First-principles data

tetragonal InGaAl2Sb4 (space group I-4)
functional: r²SCAN
energy of formation: -0.2 eV/atom

InAlPAs (space group P3m1)
functional: GFN1-xTB (tight binding)
volume: 24 Å³/atom

V2CSi (space group Pmn21)
functional: GGA-PBEsol
elastic Debye temperature: 640.1 K

tetragonal cesium strontium chloride (CsSrCl3) (space group P4/mbm)
functional: PET-OMat-S+D3(BJ) (machine-learned potential)
energy of formation: -2.6 eV/atom

Rb2CaMgBi2 (space group P-4m2)
functional: r2SCAN+D3(BJ)
volume: 38 Å³/atom

monoclinic InGa2As2P (space group Cm)
functional: HSE06
lattice constant a: 7.034 Å
lattice constant b: 4.066 Å
lattice constant c: 10.01 Å
density: 5.046 g/cm³
mean distance to the nearest neighbour: 2.469 Å
mean distance from Ga to its 4 nearest neighbours: 2.463 Å

tetragonal MoInZn2 (space group P4/mmm)
functional: r²SCAN
density of states within about 0.2 eV of the Fermi level: 0.562 states/eV per atom
Drude plasma energy (mean over directions): 6.612 eV
Drude plasma energy (in the basal plane): 7.186 eV
Drude plasma energy (along c): 5.279 eV
resistivity times mean free path, ρλ (mean over directions): 8.796 10⁻¹⁶ Ω m²
resistivity times mean free path, ρλ (in the basal plane): 7.745 10⁻¹⁶ Ω m²

trigonal In2AlN3 (space group P-3m1), -2.4% biaxial strain in the (0001) plane, other dimensions held
functional: GGA-PBEsol
energy relative to the unstrained cell: 22.14 meV/atom
mean in-plane stress, positive in tension: -13.57 GPa

tetragonal BaCo2GeP (space group I4mm)
functional: HSE06
theoretical band gap: 0.0 eV

Sc2HfIr2 (space group P-3m1)
functional: rev-vdW-DF2
remark: doubtful: it includes the strain energy of another functional's geometry
energy of formation: -0.9 eV/atom

monoclinic Ag3GaP2O8 (space group C2/m)
functional: r2SCAN+D4
theoretical smallest direct gap: 2.162 eV

cubic TiAlCo4 (space group F-43m)
functional: PBEsol+SOC
density of states within about 0.2 eV of the Fermi level: 1.345 states/eV per atom
largest spin moment on one atom: 0.850 μB
largest orbital moment on one atom, in size: 0.053 μB

trigonal La2SSeH2 (space group P-3m1)
functional: GGA-PBEsol
theoretical smallest direct gap: 1.981 eV

trigonal Ca2SF2 (space group P-3m1)
functional: GGA-PBEsol
remark: without LO-TO splitting
top optical phonon: 325 cm-1

trigonal zinc silicate (Zn2SiO4) (space group P-3m1)
functional: GGA-PBEsol
remark: without LO-TO splitting
top optical phonon: 911 cm-1

tetragonal GaB2N2P (space group I-4m2)
functional: TASK
remark: doubtful
mean electron mass: 0.46 m_e

orthorhombic SrYAl2Ga2 (space group Imm2)
functional: r²SCAN
density: 4.853 g/cm³
mean distance to the nearest neighbour: 2.951 Å
lattice constant a: 5.561 Å
lattice constant b: 5.737 Å
lattice constant c: 7.936 Å
mean distance from Al to its 6 nearest neighbours: 2.804 Å

orthorhombic silicon dichloride (SiCl2) (space group Pnma)
functional: r2SCAN+D3(BJ)
energy of formation: -1.2 eV/atom

trigonal NaLi2YP2 (space group P-3m1), on the lattice of NaLi2AcP2
functional: mBJ
theoretical smallest direct gap: 1.863 eV

hexagonal LaCO3F (space group P-62m)
functional: HISS+SOC
theoretical smallest direct gap: 8.136 eV

LiNbO3-type magnesium titanate
functional: mTASK
remark: doubtful
mean electron mass: 1.91 m_e

S (space group P3221)
functional: rVV10
remark: doubtful: it relaxed to a cell whose proportions differ from the given one's by over 8%; without LO-TO splitting
top optical phonon: 472 cm-1
experiment: S (orthorhombic (rhombic), Fddd): highest zone-centre phonon = 477 cm⁻¹ (100 K, Raman-active Ag internal mode, Raman scattering)

cubic WAl (space group Fd-3m)
functional: GGA-PBEsol
elastic constant C44: 136.6 GPa
Poisson's ratio (Hill average): 0.377

rhombohedral ordered Mg0.75Cd0.25Ge2 (space group R-3m)
functional: GGA-PBEsol
energy of formation: 0.0 eV/atom